Calculations on KLiCdO2 (P2_1/c) with r2SCAN+rVV10 yield a lowest exciton binding energy including phonon screening of 0.1311 eV, a phonon-screened radius of the lowest exciton of 7.2 Å, a phonon-screening-induced relative reduction in E_b of the lowest exciton of 59 % and a ħω_ph at 90% of cumulative ionic screening of 73 meV.

With r²SCAN, we obtain for beta-NaFeO2-type LiInS2 a lowest exciton binding energy including phonon screening of 0.0843 eV, a phonon-screened radius of the lowest exciton of 11.9 Å, a ħω_ph at 90% of cumulative ionic screening of 51 meV, a phonon-screening-induced relative reduction in E_b of the lowest exciton of 42 % and a direct exciton binding energy relative to the highest polar optical phonon energy of 1.66.

With r²SCAN, we obtain for Ba2ZnSe3 (Pnma) a lowest exciton binding energy including phonon screening of 0.0422 eV, a phonon-screened radius of the lowest exciton of 15.0 Å, a phonon-screening-induced relative reduction in E_b of the lowest exciton of 57 %, a ħω_ph at 90% of cumulative ionic screening of 27 meV and a direct exciton binding energy relative to the highest polar optical phonon energy of 1.56.

With r²SCAN, we obtain for RbTl3Br4 (Pm-3m) a lowest exciton binding energy including phonon screening of 0.0789 eV, a phonon-screened radius of the lowest exciton of 11.6 Å, a phonon-screening-induced relative reduction in E_b of the lowest exciton of 52 %, a ħω_ph at 90% of cumulative ionic screening of 15 meV and a direct exciton binding energy relative to the highest polar optical phonon energy of 5.20.